Calculated properties

r2SCAN+rVV10 gives tetragonal Cu2ZnSnS4(100) on top of tetragonal SnO(001) a work of separation per unit area of 0.567 J/m², a d_min (film–substrate) of 2.51 Å and a potential step due to the interface dipole of 0.489 eV.

r2SCAN+rVV10 gives single-layer WSi2N4 contacted by NbSe2 an unrelaxed W_sep of 0.309 J/m², an out-of-plane spacing between the 2D layer and the electrode of 3.36 Å, a work function Φ of the contact of 5.79 eV and a vacuum level shift on adding the 2D layer of -0.601 eV.

r2SCAN+rVV10 predicts that hexagonal Ru(10-11) on top of cubic BAs(110) has a d_min (film–substrate) of 2.09 Å and a potential step due to the interface dipole of 0.102 eV.

r2SCAN+rVV10 with HSE06 band edges predicts that monolayer WSi2N4 on PtTe2 (remark: this method failed a lab check: a barrier's change between two contacts, against spectra) has a Schottky barrier height for electrons of 1.38 eV and a Schottky barrier height for holes of 1.32 eV.

a dielectric-dependent hybrid + spin-orbit coupling gives the β-Al0.25In0.25Ga1.5O3–β-Ga2O3 heterointerface on a (001) β-Ga2O3 substrate an electron barrier from β-Al0.25In0.25Ga1.5O3 into β-Ga2O3 of -0.00262 eV, a computed band gap Eg of β-Al0.25In0.25Ga1.5O3 of 5.04 eV and a computed band gap Eg of β-Ga2O3 of 5.04 eV.

r2SCAN+rVV10 with HSE06 band edges predicts that the rhombohedral CdCN2(01-12)/cubic GaP(100) heterointerface has a hole barrier from CdCN2 into GaP of -1.09 eV and an electron barrier from GaP into CdCN2 of 0.298 eV.

r2SCAN+rVV10 gives orthorhombic CuSe2(101) on top of tetragonal Ni3P(110) a work of separation per unit area of 1.54 J/m², a d_min (film–substrate) of 2.26 Å and a work function of CuSe2 minus that of Ni3P of 0.442 eV.

r2SCAN+rVV10 with HSE06 band edges gives monoclinic MoTe2(001) deposited on rhombohedral NaHoS2(0001) (remark: this method failed a lab check: a barrier's change between two metals on one substrate; 4f levels left out) a Schottky barrier height for electrons of 2.83 eV and a Schottky barrier height for holes of 0.281 eV.

r2SCAN+rVV10 predicts that BiTeI on GeBi2Te4 has a binding energy per unit area of 12.1 meV Å⁻², a d_interlayer of 3.65 Å and an interface dipole barrier of 0.00483 eV.

r2SCAN+rVV10 gives cubic Nb(110) on top of monoclinic ZrO2(110), lattice match 2 a d_min (film–substrate) of 2.06 Å and a potential step due to the interface dipole of 1.92 eV.

r2SCAN+rVV10 with HSE06 band edges gives the cubic Bi4Ge3O12(100)/tetragonal XeIF7(001) heterointerface a hole barrier from Bi4Ge3O12 into XeIF7 of 2.46 eV and an electron barrier from XeIF7 into Bi4Ge3O12 of 2.35 eV.

r2SCAN+rVV10 gives hexagonal Nb4AlC3(0001) on top of orthorhombic BaGeO3(001) (remark: this method failed a lab check: work of separation) a work of separation per unit area of 1.08 J/m².

r2SCAN+rVV10 with HSE06 band edges gives the tetragonal CaO2(001)/cubic AgI(100) heterointerface a hole barrier from CaO2 into AgI of -0.572 eV and an electron barrier from AgI into CaO2 of 2.26 eV.

r2SCAN+rVV10 gives P4/nmm ZrSiSe(001) on Ama2 Sr2GeSe4(010), fit 2 a d_min (film–substrate) of 3.21 Å and a potential step due to the interface dipole of 0.367 eV.

r2SCAN+rVV10 predicts that orthorhombic NdScO3(001) on top of cubic Si(100), lattice match 3 has a work of separation per unit area of 1.45 J/m², a d_min (film–substrate) of 1.75 Å and a potential step due to the interface dipole of -2.48 eV.

HSE06 + spin-orbit coupling predicts that the GaAs–In0.5Al0.0625Ga0.4375As0.625P0.375 heterointerface on a (001) GaAs substrate has an electron barrier from GaAs into In0.5Al0.0625Ga0.4375As0.625P0.375 of -0.118 eV, a hole barrier from GaAs into In0.5Al0.0625Ga0.4375As0.625P0.375 of 0.0713 eV, a computed band gap Eg of GaAs of 1.30 eV and a computed band gap Eg of In0.5Al0.0625Ga0.4375As0.625P0.375 of 1.26 eV.

r2SCAN+rVV10 predicts that tetragonal WSi2(110) on top of rhombohedral Al2O3(01-12), lattice match 2 has a d_min (film–substrate) of 1.90 Å and a potential step due to the interface dipole of 0.845 eV.

r2SCAN+rVV10 gives cubic Li2S(111) on top of tetragonal Ca4Sb2O(001) a work of separation per unit area of 0.487 J/m², a d_min (film–substrate) of 2.80 Å and a potential step due to the interface dipole of -0.885 eV.

r2SCAN+rVV10 with HSE06 band edges predicts that the cubic ZrCoBi(110)/rhombohedral KNO3(11-20) heterointerface has a hole barrier from ZrCoBi into KNO3 of 3.99 eV and an electron barrier from KNO3 into ZrCoBi of 0.230 eV.

r2SCAN+rVV10 gives Im-3m Nb(110) on P2/c GdTaO4(010) a d_min (film–substrate) of 2.15 Å and a potential step due to the interface dipole of 0.421 eV.

r2SCAN+rVV10 with HSE06 band edges gives cubic Ag(110) deposited on tetragonal AlInP2(100) [zincblende (110)] (remark: this method failed a lab check: a barrier's change between two metals on one substrate) a Schottky barrier height for electrons of 1.26 eV and a Schottky barrier height for holes of 0.927 eV.

HSE06 + spin-orbit coupling gives the InGaSb (In content 81.25%)–InSb heterointerface on a (001) InSb substrate (remark: a layer has next to no gap) an electron barrier from In0.8125Ga0.1875Sb into InSb of 0.0590 eV, a hole barrier from In0.8125Ga0.1875Sb into InSb of 0.0524 eV, a computed band gap Eg of In0.8125Ga0.1875Sb of -0.0343 eV and a computed band gap Eg of InSb of 0.0771 eV.

DFT (r2SCAN) predicts that Cu dissolved in Ag at 750 K has a GB segregation free energy of -0.203 eV, a minimum segregation energy of -0.310 eV and a volume change per solute atom of -5.38 Å3.

r2SCAN+rVV10 with HSE06 band edges predicts that the trigonal BaZnO2(01-12)/hexagonal InN(11-20) heterointerface has a hole barrier from BaZnO2 into InN of -0.549 eV and an electron barrier from InN into BaZnO2 of 2.75 eV.

an estimate of the branch point (r2SCAN) predicts that BaZnOS (space group Cmcm, No. 63) has a branch-point energy relative to the valence band maximum of 1.60 eV.

r2SCAN+rVV10 predicts that a stack of two LuOI monolayers (remark: this method failed a lab check: normal stiffness) has a layer-breathing force constant per unit area (Kz) of 39.1 GPa/nm.

r2SCAN+rVV10 with HSE06 band edges gives the cubic SrO(100)/cubic MgO(100) heterointerface a hole barrier from SrO into MgO of 0.454 eV and an electron barrier from MgO into SrO of -1.46 eV.

r2SCAN+rVV10 with HSE06 band edges gives the cubic KZnF3(110)/tetragonal CuInS2(110) heterointerface a hole barrier from KZnF3 into CuInS2 of -3.52 eV and an electron barrier from CuInS2 into KZnF3 of 1.67 eV.

r2SCAN+rVV10 predicts that F-43m AgI(110) on I-42d CuInS2(110), fit 2 has a work of separation per unit area of 0.358 J/m², a d_min (film–substrate) of 2.43 Å and a potential step due to the interface dipole of 0.0732 eV.

r2SCAN+rVV10 with HSE06 band edges gives R-3m MgCN2(01-12) on C2/m HgCdO2(100) a hole barrier from MgCN2 into HgCdO2 of 0.438 eV and an electron barrier from HgCdO2 into MgCN2 of 3.61 eV.

HSE06 + spin-orbit coupling predicts that the In0.25Ga0.75As0.3125Sb0.6875–In0.125Ga0.875As0.125Sb0.875 heterointerface on a (001) InAs substrate has an electron barrier from In0.25Ga0.75As0.3125Sb0.6875 into In0.125Ga0.875As0.125Sb0.875 of 0.170 eV, a hole barrier from In0.25Ga0.75As0.3125Sb0.6875 into In0.125Ga0.875As0.125Sb0.875 of -0.0838 eV, a computed band gap Eg of In0.25Ga0.75As0.3125Sb0.6875 of 0.336 eV and a computed band gap Eg of In0.125Ga0.875As0.125Sb0.875 of 0.422 eV.

r2SCAN+rVV10 predicts that rhombohedral SmSI(0001) on top of cubic GaAs(111)A, lattice match 3 has a work of separation per unit area of 0.225 J/m², a d_min (film–substrate) of 3.45 Å and a potential step due to the interface dipole of -0.282 eV.